Within ωB97M-V/SMD//B3LYP-D4 with no outer waters, Mn(C2H8N2)(H2O)4²⁺ (aq) (octahedral, sextet, ligand bound by 2 amine N; ligand, in any protonation state: ethylenediamine) is found to have a Mn–N(amine) Wiberg bond index of 0.19 and a Wiberg index of the manganese–water bond of 0.14.